Simulation summary

ScAs on top of 6H-SiC (000-1) | r2SCAN with HSE06 band edges (remark: this method failed its lab check) | ΦBn 1.91 eV | ΦBp 1.00 eV